crystal & space group & theory & result & experimental value \\
\hline
NaCdClBr2 & P21/m & MACE-MPA-0 (machine-learned potential) & shear modulus (Hill average) 6.05 GPa; Young's modulus (Hill average) 15.85 GPa; Poisson's ratio (Hill average) 0.309; longitudinal speed of sound in a polycrystal 2.435 km/s; transverse speed of sound in a polycrystal 1.279 km/s; elastic Debye temperature 137.5 K & - \\
yttrium indium zirconium telluride Y3In3ZrTe8 & R-3m & PBEsol & shear modulus (Hill average) 21.86 GPa; Young's modulus (Hill average) 51.99 GPa; elastic constant C11 57.12 GPa; elastic constant C12 12.07 GPa; elastic constant C13 15.72 GPa; elastic constant C33 49.86 GPa & - \\
Zr4InSiN2 & P-6m2 & PET-OMat-S (machine-learned potential) & shear modulus (Hill average) 69.15 GPa; Young's modulus (Hill average) 177.4 GPa; elastic constant C11 210.8 GPa; elastic constant C12 95.82 GPa; elastic constant C13 95.65 GPa; elastic constant C33 230.9 GPa & - \\
Ti2SbS & R3m & MACE-MPA-0 (machine-learned potential) & shear modulus (Hill average) 46.55 GPa; Young's modulus (Hill average) 119.7 GPa; elastic constant C11 136.0 GPa; elastic constant C12 50.81 GPa; elastic constant C13 80.06 GPa; elastic constant C33 158.3 GPa & - \\
ZnGa2SSe3 & P1 & PET-OMat-S (machine-learned potential) & shear modulus (Hill average) 25.44 GPa; Young's modulus (Hill average) 62.44 GPa; Poisson's ratio (Hill average) 0.227; longitudinal speed of sound in a polycrystal 3.945 km/s; transverse speed of sound in a polycrystal 2.343 km/s; elastic Debye temperature 266.8 K & - \\
intermetallic AlCu3 & Pmmm & PET-OMAD-S (machine-learned potential) & shear modulus (Hill average) 53.71 GPa; Young's modulus (Hill average) 142.1 GPa; Poisson's ratio (Hill average) 0.323; longitudinal speed of sound in a polycrystal 5.236 km/s; transverse speed of sound in a polycrystal 2.678 km/s; elastic Debye temperature 389.4 K & AlCu3 (bcc, Im-3m): Young's modulus = 81.4 GPa (polycrystal, 873 K) \\
Cu2CdGeSTe3 & Cm & SevenNet-0 (machine-learned potential) & shear modulus (Hill average) 10.46 GPa; Young's modulus (Hill average) 29.14 GPa; Poisson's ratio (Hill average) 0.393; longitudinal speed of sound in a polycrystal 3.261 km/s; transverse speed of sound in a polycrystal 1.369 km/s; elastic Debye temperature 153.6 K & - \\
GaAl2P2Sb & I-4m2 & PBEsol & shear modulus (Hill average) 39.23 GPa; Young's modulus (Hill average) 99.65 GPa; elastic constant C11 133.5 GPa; elastic constant C12 29.06 GPa; elastic constant C13 53.67 GPa & - \\
Cs2KPdCl5F & Cm & SevenNet-l3i5 (machine-learned potential) & shear modulus (Hill average) 6.60 GPa; Young's modulus (Hill average) 17.50 GPa; Poisson's ratio (Hill average) 0.326; longitudinal speed of sound in a polycrystal 2.772 km/s; transverse speed of sound in a polycrystal 1.408 km/s; elastic Debye temperature 150.7 K & - \\
ordered Cs0.5Rb0.5Cl & P4/mmm & PBEsol & shear modulus (Hill average) 10.86 GPa; Young's modulus (Hill average) 27.41 GPa; elastic constant C11 40.67 GPa; elastic constant C12 8.16 GPa; elastic constant C13 8.60 GPa & - \\
half-Heusler TaPtGa & - & PBEsol & shear modulus (Hill average) 75.57 GPa; Young's modulus (Hill average) 200.8 GPa; elastic constant C11 262.6 GPa; elastic constant C12 161.5 GPa; elastic constant C44 98.96 GPa & - \\
RbOsF6 & R-3m & PBEsol & shear modulus (Hill average) 6.46 GPa; Young's modulus (Hill average) 16.85 GPa; elastic constant C11 26.40 GPa; elastic constant C12 12.12 GPa; elastic constant C13 6.53 GPa; elastic constant C33 26.07 GPa & - \\
Sc2Bi3Sb3S12 & R3 & SevenNet-l3i5 (machine-learned potential) & shear modulus (Hill average) 12.05 GPa; Young's modulus (Hill average) 32.20 GPa; highest zone-centre vibration of the computed cell 325.0 cm⁻¹; energy of mixing from ScBi3S6 and ScSb3S6 in the R-3 structure 2.736 meV/atom; Poisson's ratio (Hill average) 0.336; longitudinal speed of sound in a polycrystal 3.273 km/s & - \\
tin cadmium selenide Sn5CdSe6 & C2/m & PBEsol & shear modulus (Hill average) 24.75 GPa; Young's modulus (Hill average) 64.71 GPa; Poisson's ratio (Hill average) 0.307; longitudinal speed of sound in a polycrystal 3.746 km/s; transverse speed of sound in a polycrystal 1.976 km/s; elastic Debye temperature 222.7 K & - \\
hafnium zirconium tantalum silicide Hf2ZrTaSi2 & Fmm2 & PET-OMAD-S (machine-learned potential) & shear modulus (Hill average) 89.88 GPa; Young's modulus (Hill average) 222.1 GPa; Poisson's ratio (Hill average) 0.235; longitudinal speed of sound in a polycrystal 4.923 km/s; transverse speed of sound in a polycrystal 2.896 km/s; elastic Debye temperature 366.7 K & - \\
lithium yttrium lutetium antimonide Li6YLuSb4 & C2/m & PBEsol & shear modulus (Hill average) 35.72 GPa; Young's modulus (Hill average) 85.57 GPa; Poisson's ratio (Hill average) 0.198; longitudinal speed of sound in a polycrystal 4.185 km/s; transverse speed of sound in a polycrystal 2.569 km/s; elastic Debye temperature 309.6 K & - \\